* HfCu4Zn4 (I4/mmm), Ga substituting for Zn, 1 in 12: DFT-r2SCAN electronic DOS in a window of about ±0.4 eV centered on the Fermi energy 0.318 states/eV per atom
* Zr$_6$NO (P$\bar{3}$1c, No. 163), neutral O-site vacancy (VO), 32-atom cell: DFT-HSE06 electronic DOS in a window of about ±0.4 eV centered on the Fermi energy 0.472 states/eV per atom
* AlRh$_4$ (I4/m, No. 87): WC electronic DOS in a window of about ±0.4 eV centered on the Fermi energy 0.964 states/eV per atom
* Nb$_2$Ta$_3$Hf$_2$C$_7$ (I4mm, No. 107), B substitutional on C (BC) (site 6 of 7), 7.14% B: DFT-HSE06 electronic DOS in a window of about ±0.4 eV centered on the Fermi energy 0.236 states/eV per atom
* CrTiAs (P$\bar{6}$2m, No. 189), P substitutional on As (PAs) (next to 6 Cr and 3 Ti), 1 in 9: DFT-r2SCAN electronic DOS in a window of about ±0.4 eV centered on the Fermi energy 0.687 states/eV per atom
* Ti2WCo9 (R3m): DFT-PBEsol electronic DOS in a window of about ±0.4 eV centered on the Fermi energy 1.270 states/eV per atom
* Pd$_8$BaP$_2$ (C2/m, No. 12), neutral P-site vacancy (VP), 33-atom cell: DFT-r2SCAN electronic DOS in a window of about ±0.4 eV centered on the Fermi energy 0.485 states/eV per atom
* MgLa2Zn (Fm-3m): DFT-r2SCAN electronic DOS in a window of about ±0.4 eV centered on the Fermi energy 0.925 states/eV per atom
* HfMnPd6 (P63/mmc), Co substituting for Mn, 1 in 4: DFT-PBEsol electronic DOS in a window of about ±0.4 eV centered on the Fermi energy 0.755 states/eV per atom, spin polarization P close to the Fermi level -1.72 %, total magnetization of the cell 14.53 Bohr magnetons, highest spin magnetic moment among all atomic sites 3.906 Bohr magnetons
* CaTi2O4 (Cmcm), Y substituting for Ca, 1 in 6: DFT-PBEsol electronic DOS in a window of about ±0.4 eV centered on the Fermi energy 0.430 states/eV per atom
* WAl3 (I4/mmm): DFT-r2SCAN electronic DOS in a window of about ±0.4 eV centered on the Fermi energy 0.619 states/eV per atom
* HfSc$_4$Mg$_3$ (P4/mmm, No. 123), neutral Sc-site vacancy (VSc) (next to 4 Hf, 4 Mg and 4 Sc), 32-atom cell: DFT-PBEsol electronic DOS in a window of about ±0.4 eV centered on the Fermi energy 1.156 states/eV per atom
* CuAg$_5$ (P$\bar{3}$m1, No. 164): PBEsol+SOC electronic DOS in a window of about ±0.4 eV centered on the Fermi energy 0.258 states/eV per atom
* Mn3Fe5 (R-3m), Cu substituting for Fe (site 3 of 3), 20% Cu: DFT (LDA) electronic DOS in a window of about ±0.4 eV centered on the Fermi energy 1.562 states/eV per atom, total magnetization of the cell 0.000 Bohr magnetons, highest spin magnetic moment among all atomic sites 0.000 Bohr magnetons
* NbSe2 (P63/mmc), W substituting for Nb (site 1 of 2), 25% W: DFT-HSE06 electronic DOS in a window of about ±0.4 eV centered on the Fermi energy 0.467 states/eV per atom
* Sc6Al2O (Fm-3m): SCAN+rVV10 electronic DOS in a window of about ±0.4 eV centered on the Fermi energy 0.963 states/eV per atom